| Crystal | Symmetry | Case | Method | Remark | Result |
|---|---|---|---|---|---|
| orthorhombic BiCoLa₄Sb | Amm2 | - | PBEsol | - | cell volume per atom 29 Å³/atom |
| tetragonal Ta₂Se | P4/nmm | W at the Ta position (14-fold site), 1 in 16 | MACE-MPA-0 (machine-learned potential) | doubtful: it includes the strain energy of another functional's geometry | substitution energy 0.3 eV |
| cubic SnSc₃ | Pm3̄m | - | BLYP | - | electronic density of states near the Fermi level (within about 0.4 eV) 1.633 states/eV per atom |
| MgCuP | P4/nmm | - | LAK | doubtful: it includes the strain energy of another functional's geometry | formation energy from the elements -0.4 eV per atom |
| monoclinic VNbC | C2/m | neutral vacancy on the C sublattice (next to 4 Nb and 2 V), 36-atom cell | r2SCAN+SOC | - | electronic density of states near the Fermi level (within about 0.4 eV) 0.611 states/eV per atom |
| orthorhombic Cd₂OS | Pnma | neutral vacancy on the Cd sublattice (4-fold site), 32-atom cell, from the pure elements | PBEsol | - | E_f 3.6 eV |
| Mg2Al3GaO8 | Cm | - | EV93 | - | calculated VBM–CBM gap 4.5 eV |
| tetragonal PbSnBe₂Sb₄ | I4̄ | - | HSE06 | - | electronic density of states near the Fermi level (within about 0.4 eV) 0.052 states/eV per atom |
| Ta2MoN3 | Pmc21 | (010) surface, 8.9 Å film | HSE06 | - | electron work function 4.8 eV |
| monoclinic BaTeSe₂ | C2/c | - | PBEsol | - | minimum optical phonon frequency ω_min at the Γ point (imaginary modes negative) 49.00 cm^-1 |
| monoclinic CuAu₄Pd₃ | C2/m | neutral vacancy on the Pd sublattice (next to 8 Au and 4 Pd), 32-atom cell | r²SCAN | - | average displacement of first-nearest-neighbor atoms away from the defect site -0.035 Å; maximum atomic displacement in the host lattice 0.056 Å |
| orthorhombic In₄AgCuAs₂Te₄ | C222 | - | vdW-DF3-opt2 | - | cell volume per atom 31 Å³/atom |
| orthorhombic AlFe₂LaO₆(100) slab | Imm2 | 8.4 Å film | HSE06 | - | EA 4.5 eV |
| monoclinic TaAgCu₂SSe₃ | Cm | - | HSE06 | - | directionally averaged hole effective mass (harmonic mean) 0.663 mₑ |
| PuPt2Si2 | P4/nmm | - | PBEsol | not the ground state | magnetic moment per atom 1.1 μB/atom |
| stillwellite-type PbBPO₅ | - | neutral vacancy on the O sublattice (next to 1 P), 24-atom cell, from the pure elements | HSE06 | - | E_f 4.1 eV |